rutile TiO2 (space group P42/mnm), Au on Ti's site, net spin 1 μB at charge 0 and 0 μB at charge -1, in a metastable form at charge 0 and -1 | HISS + one-dimensional multiphonon theory with HSE06 coupling (remark: one charge is never the lowest (negative U); depends on the cell's size; the host also self-traps holes; a lower state was found; other routes probably dominate; depends on where the coupling is taken; such values missed their lab check badly, and real capture can be far faster) | direct multiphonon-emission cross section for valence-band hole capture at 300 K, q = -1: 1.3e-19 cm²
protolytic ligand substitution of HfCl4(g) with (CH3)2NNH2(g) that produces Hf(CH3N(CH3)NH)Cl3(g) and releases HCl(g) | CCSD(T)//ωB97X-D3(BJ) (remark: the same calculation in ωB97M-V missed its lab check on transition metals' reaction enthalpies) | enthalpy of reaction at 298 K: 0.1 kJ mol⁻¹
HfO2(001) (monoclinic, aminated, 3.8 bridging NH2 + 3.8 bridging OH per nm²), F atom (bonded to Hf of the surface; accepting an H bond from N; one of 2 alike) of reacted XeF2 (split into Xe (with no bond to the surface) and 2 × F (on Hf)), coverage 0.95 per nm² | PBEsol ΔSCF on r2SCAN+rVV10 geometries (remark: not checked against measurements; the surface is metastable, as it has a lower form; other products may be lower) | E_B(F 1s) − E_B(F 1s, F bonded to Xe in XeF2 gas): -3.64 eV
α-cristobalite SiO2(101) with 4.9 single silanols per nm², O atom (in C2H3Cl2HfO2; bonded to C and Hf; one of 2 alike) of the adsorbed product of the step O-HfCl3* + AcOH → O-HfCl2(OAc)* + HCl (earlier: HfCl4 binds at O-H and loses Cl as HCl), coverage 0.61 per nm² | r2SCAN ΔSCF on r2SCAN+rVV10 geometries (remark: not checked against measurements; the product may have lower forms) | E_B(O 1s) − E_B(O 1s, O bonded to C in AcOH gas): 0.01 eV | O 1s BE shift, initial-state part (reference: O bonded to C in gas-phase AcOH): 1.30 eV | O 1s BE shift due to final-state effects, referenced to O bound to C in AcOH vapor: -1.29 eV
cation-deficient wurtzite AlN with 2.08% of cation sites vacant to compensate Zr on 6.25% of cation sites, (0001) film at 0% biaxial strain, one quasi-random Al44Zr3N48 cell, uniform polarization reversal through the layered hexagonal structure | r2SCAN+rVV10 (remark: this method missed its lab check; real films switch at far lower fields) | homogeneous-switching coercive field from the path's steepest slope, forward: 31.0 MV/cm | backward intrinsic coercive field (maximum-slope estimate from the switching path): 31.1 MV/cm
perovskite (BaTiO3)_8 containing 6 Ba-site Ca and 6 Ti-site Hf, one quasi-random cell, stress-free, space group Cc, pseudocubic axes a ≤ b ≤ c | PBEsol (remark: not checked against measurements) | unit-cell edge length a: 3.984 angstrom | cell length b: 3.984 angstrom | cell parameter along the c axis: 4.011 angstrom | V_f.u.: 63.66 Å³
amorphous oxide of In and Zn in the atomic ratio 1:2, O atom (bonded to 2 In and 2 Zn; 3.04 Å from the defect) at an O vacancy with one H 2.4 Å away (charge -1; as H on metal; the missing O was bonded to 2 In and 2 Zn; the metals nearest to the vacant site are In at 1.8 Å, Zn at 2.2 Å, In at 2.4 Å, Zn at 2.4 Å and Zn at 3.5 Å) | r2SCAN (remark: not checked against measurements; a learned potential made the glass; it may ionize in a larger cell; metals trap two of the electrons, and in HSE06 such forms are almost never as stable as charge +1; without the cell's charged background, about 0.2 eV higher per unit of positive charge; with the core hole its sign may differ) | initial-state oxygen 1s core-electron binding energy minus its mean value in the film without defects: -0.23 eV | initial-state O 1s core-level shift (CLS) from the same atom's binding energy in the pristine structure: -0.08 eV
wet-etch step in which aqueous NH2O⁻ breaks the SiHF-Si bond on a Si(100)-like edge of the H-capped Si10 cage, 3 further explicit waters, etchant at 1 mol/L, associative path | ωB97M-V/C-PCM//B3LYP-D4 (remark: this method missed its lab check; no saddle was found, so a constrained structure stands in for it) | first transition-state free energy referenced to the reactants at infinite separation (silicon–oxygen bond formation, 25 °C): 23.9 kJ mol⁻¹
B4 ZnO, Zn-site Na neighboring O-site S, charge +1, C1 symmetry, local vibrational mode: the highest of 3 found about its light atoms, mainly a stretch of O-S | HSE06 at r2SCAN's lattice (remark: its lab check passed, but had no case like this) | harmonic vibrational frequency: 713 1/cm
bare β-Ga2O3(010), F atom (bonded to C; F-C 1.32 Å; one of 3 alike) of intact adsorbed hexafluoroacetylacetone (enol), coverage 0.73 per nm² | r2SCAN ΔSCF on r2SCAN+rVV10 geometries (remark: not checked against measurements; the surface is metastable, as it has a lower form; at best metastable, as a reacted form is lower; a bond of the surface opens) | ΔE_B(F 1s) vs. F bonded to C in gas-phase Hhfac, mean of 3 alike atoms: -0.06 eV | initial-state part of the F 1s shift (relative to F bonded to C in gaseous Hhfac, a mean over 3 such atoms): 0.78 eV | final-state (screening) part of the F 1s shift (relative to F bonded to C in gaseous Hhfac, a mean over 3 such atoms): -0.84 eV
Pt(CH3)2(CO)2 adsorbate on the Si-terminated (011) surface of PtSi (axis setting b < a < c) precovered with 17.7 Pt atoms per nm², 1.58 nm² cell | optB88-vdW//rev-vdW-DF2 (remark: the same calculation in rev-vdW-DF2 missed its lab check on clean surfaces; an adsorbed state may be short-lived; it may split as it lands) | adsorption energy E_ads (negative = bound): -2.48 eV
periclase (MgO), O-site F neighboring Mg-site Ti, charge 0, spin 3/2, about Cs symmetry, nucleus: O with 6 Mg at 2.09 to 2.14 Å, 4.58 Å from the atom with the most spin, mean of 2 alike | PBEsol on HSE06 geometries | isotropic ¹⁷O hyperfine constant A_iso: -4.69 MHz | electron–nuclear dipolar coupling constant T for ¹⁷O (A∥ = A_iso + 2T): -0.15 MHz | oxygen-17 quadrupole coupling constant (QCC): 0.41 MHz | ∫(ρ↑ − ρ↓) dV over the atom's Voronoi cell: 0.003 electrons
HCOOH adsorbed on the (111) surface of Ir precovered with 2.5 Me-amd per nm², 1.61 nm² cell, Me-amd: N,N'-dimethylacetamidinate | rev-vdW-DF2 (remark: this method missed its lab check on clean surfaces) | adsorption energy E_ads (negative = bound): -0.85 eV
isolated Mo atom dissolved in compacted a-SiO2, charge +1, mean over cells' lowest sites | r2SCAN (remark: this method missed its lab check; the glass is a bond-switching model) | shortest interatomic distance from Mo: 2.08 angstrom
gas-phase dissociation TePh2⁺ → TePh⁺ + Ph | ωB97M-V//ωB97X-D3(BJ) (remark: not checked against measurements) | D(0 K): 3.30 eV
4H-SiC (space group P63mc), Sc on Si's site next to interstitial C, 4H polytype, charge +1, on the Si site with 4 C at 1.88 to 1.89 Å and the C site with 4 Si at 1.89 Å | r2SCAN (remark: such values missed their lab check; the frozen core may make Si's shifts 10 to 20% too large) | initial-state Si 2p core-level shift ΔE_B with respect to the perfect crystal for the atom at 2.8 Å from the defect centre: 0.68 eV | initial-state Si 2p core-level shift ΔE_B with respect to the perfect crystal for the atom at 2.9 Å from the defect centre: 0.15 eV | initial-state Si 2p BE shift vs. the perfect crystal (avg. of 2 atoms, 3.1 Å from defect center): 0.79 eV | initial-state Si 2p BE shift vs. the perfect crystal (avg. of 2 atoms, 3.5 Å from defect center): 0.30 eV | initial-state Si 2p core-level shift ΔE_B with respect to the perfect crystal for the atom at 3.7 Å from the defect centre: 0.35 eV | initial-state Si 2p core-level shift ΔE_B with respect to the perfect crystal for the atom at 4.6 Å from the defect centre: 0.64 eV
TaC (space group Fm-3m), substrate-free layer, 1.16 nm thick, parallel to the (111) plane, 9 atomic layers, both faces Ta-terminated, 300 K, current along [10-1] | PBEsol + non-self-consistent spin-orbit coupling on rescaled r2SCAN geometries (remark: not checked against measurements) | ballistic-limit G/W (chemical potential shift Δμ = -0.2 eV): 7.99 G₀/nm | ballistic-limit G/W (chemical potential shift Δμ = -0.1 eV): 6.50 G₀/nm | ballistic-limit G/W (chemical potential shift Δμ = +0.1 eV): 7.65 G₀/nm | ballistic-limit G/W (chemical potential shift Δμ = +0.2 eV): 8.49 G₀/nm
F diffusion along the Σ3 (111)[1-10] symmetric tilt grain boundary in fcc Al | r2SCAN (remark: this method missed its lab check) | solute segregation energy from the preferred site in bulk aluminum (negative for binding): -0.06 eV
zinc-blende GaAs (space group F-43m), Ca migration by the interstitial mechanism, path: the lowest for long-range travel, charge +2 | r2SCAN (remark: this method missed its lab check) | diffusion barrier at -1.5% volume change under isotropic (hydrostatic) strain: 1.539 eV | diffusion barrier at +1.5% volume change under isotropic (hydrostatic) strain: 1.441 eV | activation energy for migration in the most favorable orientation, (001) biaxial strain of -2%: 1.553 eV | activation energy for migration in the most favorable orientation, (001) biaxial strain of +2%: 1.405 eV | diffusion barrier for the most favourable orientation under uniaxial [110] loading, strain -1%: 1.459 eV | diffusion barrier for the most favourable orientation under uniaxial [110] loading, strain +1%: 1.424 eV
HfS2:Br (space group P-3m1) with Br substituting 2.08% of S, [Br_S] = 6.2×10²⁰ cm⁻³, bulk layered crystal, periodic array of neutral dopants, at the undoped r2SCAN+rVV10 lattice, no spin-orbit coupling | LAK on r2SCAN+rVV10 geometries (remark: not checked against measurements) | Fermi level position above the conduction band edge of the undoped host in the rigid-band approximation (RBA) at the same electron count: 0.108 eV | N(E_F) of the undoped host with rigid bands filled to the same electron concentration: 1e+22 per eV per cm³
a single Mg adatom at an A step (with a square microfacet) of Rh(111) | transition-state theory on PBEsol (remark: the same calculation in r2SCAN+rVV10 missed its lab check on barriers; only a scale, as the barrier is under 3 kT) | single-path rate of terrace migration by hopping at 100 °C: 2e+11 s⁻¹ | single-path rate of terrace migration by hopping at 250 °C: 4.2e+11 s⁻¹ | single-path rate of terrace migration by hopping at 400 °C: 6.2e+11 s⁻¹
a shorted capacitor of wurtzite Al0.86Sc0.14N (0001) between N-ended TaN(111) electrodes, 8 cation planes thick, ordered alloy with zigzag chains of the rarer cation, rock-salt TaN strained to fit the film, abrupt single-domain model | PBEsol on r2SCAN+rVV10 geometries (remark: the same calculation in r2SCAN+rVV10 missed its lab check; an electrode reconstructed; includes any change in the interface's bonding) | Δφ_Bn on switching P from pointing toward the electrode to pointing away from it: 0.07 eV
Al2O3 on InGaZn4O7 (both amorphous), O atom (bonded to 3 Zn at 2.00 to 2.07 Å and 1 In at 2.17 Å; 6.0 Å from the defect's centre; 6.9 Å into the amorphous InGaZn4O7 from the interface) at N on O's site with added H (charge +3; spin moment 1 μB; 5.8 Å into the amorphous InGaZn4O7 from the interface) in a stack | HSE06 ΔSCF (remark: atoms' shifts narrowly missed their lab check; one small model of the interface; the mean of any spin-split line; includes a wider rearrangement of the stack; atoms move off their sites) | O 1s BE shift (reference: mean peak position inside the amorphous InGaZn4O7, defect absent): 0.01 eV
corundum (Al2O3), Al-site Hg, net spin 1 μB at charge +2 and 2 μB at charge +1 | r2SCAN (remark: one charge would lose its carrier to a band; from an extrapolated curve; such barriers missed their lab check, and real ones can be far lower) | Marcus hole-capture barrier, q = +1: 0.24 eV